DFT results

Q: What does r²SCAN give for the (10-1) AgPtO2 surface (No. 10) (remark: may be polar)?
A: The E_surf is 0.77 J/m^2.

Task: estimate the r²SCAN result for the (111) TaMnIr2 surface (No. 123).
Answer: E_surf 2.21 J/m^2

Q: What does r²SCAN give for the (110) sodalite-type Sr4Al6O12S surface (remark: may be polar)?
A: The E_surf is 1.35 J/m^2.

Task: estimate the r²SCAN result for the (001) double perovskite Sr2YSbO6 surface.
Answer: E_surf 1.23 J/m^2

Task: estimate the r²SCAN result for the (101) surface of V2RuB2 (Cmmm).
Answer: E_surf 3.21 J/m^2

Task: estimate the r2SCAN+rVV10 result for the (010) MgZn2Te3 surface (No. 9).
Answer: E_surf 0.44 J/m^2

Task: estimate the r2SCAN+rVV10 result for the (111) surface of PaCl5 (C2/c) (remark: perhaps lowered by a distortion).
Answer: E_surf 0.14 J/m^2

Task: estimate the r²SCAN result for the (110) pyrochlore Ca2Ru2O7 surface.
Answer: E_surf 1.32 J/m^2

Q: What does r²SCAN give for the (100) SrNb4O6 surface (No. 123)?
A: The E_surf is 1.40 J/m^2.

Task: estimate the r²SCAN result for the (001) ErCoIn5 surface (No. 123) (non-spin-polarized).
Answer: E_surf 0.92 J/m^2

Q: What does r²SCAN give for the (11-21) surface of Ti2Ni3Zn (P-3m1)?
A: The E_surf is 2.07 J/m^2.

Q: What does r²SCAN give for the (100) CrMnSi2 surface (No. 4)?
A: The E_surf is 1.89 J/m^2.

Q: What does r²SCAN give for the (11-22) Th2TcAl3 surface (No. 194)?
A: The E_surf is 1.51 J/m^2.

Q: What does r²SCAN give for the (010) surface of Ti3NiO (Cmcm) (no spin)?
A: The E_surf is 1.91 J/m^2.

Q: What does r²SCAN give for the (110) surface of TaGe (Pnma)?
A: The E_surf is 0.96 J/m^2.

Q: What does r²SCAN give for the (101) Li2CaGeSe4 surface (No. 121)?
A: The E_surf is 0.42 J/m^2.

Task: estimate the r²SCAN result for the (21-1) surface of TiV5 (C2/m).
Answer: E_surf 2.22 J/m^2

Q: What does r2SCAN+rVV10 give for the (10-11) PbBi4Te7 surface (No. 164) (remark: perhaps lowered by a distortion)?
A: The E_surf is 0.47 J/m^2.

Task: estimate the r²SCAN result for the (100) surface of Mg2Ir6B (Fm-3m).
Answer: E_surf 2.54 J/m^2

Q: What does r²SCAN give for the (110) Co2Si3 surface (No. 54) (non-spin-polarized) (remark: perhaps lowered by a distortion)?
A: The E_surf is 1.24 J/m^2.

Q: What does r²SCAN give for the (111) surface of Fe13Rh3 (P4/mmm)?
A: The E_surf is 2.65 J/m^2.

Q: What does r²SCAN give for the (110) FeSb2 surface (No. 58)?
A: The E_surf is 0.85 J/m^2.

Task: estimate the r²SCAN result for the (001) Ti5Fe3 surface (No. 123).
Answer: E_surf 1.74 J/m^2

Task: estimate the r²SCAN result for the (01-12) La2Fe2Co15 surface (No. 166).
Answer: E_surf 1.94 J/m^2

Q: What does r²SCAN give for the (110) Ti4ZnGa5 surface (No. 83)?
A: The E_surf is 1.79 J/m^2.

Task: estimate the r²SCAN result for the (221) MnCu3 surface (No. 221).
Answer: E_surf 1.64 J/m^2

Task: estimate the r2SCAN+rVV10 result for the (130) surface of BaYCuTe3 (Cmcm).
Answer: E_surf 0.49 J/m^2

In experiments on SiO2 (amorphous), the mean surface energy is 0.26 J/m² (296 K, total surface energy (enthalpy), heat of solution).
Q: What does r²SCAN give for the (110) SiO2 surface (No. 12) (remark: may be polar)?
A: The E_surf is 1.38 J/m^2.

Q: What does r²SCAN give for the (11-2) Fe13Co2 surface (No. 12)?
A: The E_surf is 2.73 J/m^2.

Q: What does r2SCAN+rVV10 give for the (001) Sn5Se6 surface (No. 12)?
A: The E_surf is 0.33 J/m^2.

Task: estimate the r²SCAN result for the (010) ZnAl2GeN4 surface (No. 31).
Answer: E_surf 1.98 J/m^2

Task: estimate the PBEsol result for the (110) Y3ZnIn2 surface (No. 123).
Answer: E_surf 1.11 J/m^2